an O vacancy with added H near the interface of amorphous HfO2 on monolayer MoS2, 1.1 Å into the amorphous HfO2 from interface 1; HSE06+D3(BJ) (remark: one site in one model; the defect moves or rebonds away from this site; a lower structure may be missing; the passivant doesn't stay bonded at the defect; includes a wider rearrangement of the stack; not checked against measurements); binding energy (positive if bound) relative to interstitial H 5.4 Å into the amorphous HfO2 (Fermi level at the VBM of monolayer MoS2): -0.30 eV; binding energy (positive if bound) relative to interstitial H 5.4 Å into the amorphous HfO2 (Fermi level at mid-gap of monolayer MoS2): -0.30 eV; binding energy (positive if bound) relative to interstitial H 5.4 Å into the amorphous HfO2 (Fermi level at the CBM of monolayer MoS2): -0.30 eV